a free-standing (100) film of 6 cation layers cut from non-polar orthorhombic (Pbcn) Hf0.5Zr0.5O2, indexed on a 4.9 × 5.7 × 5.2 Å cell, Hf and Zr in alternate planes, at -3% biaxial strain, bare
functional: r2SCAN+rVV10
remark: not checked against measurements; it may have no barrier to the lower form; only metastable
surface stress along the 5.05 Å cell edge (tensile positive): 3.36 N/m
τ$_{⊥}$ (surface stress normal to the 5.05 Å cell edge, tension positive): 8.71 N/m
abs. shear surface stress (along the 5.05 Å cell axis): 3.07 N/m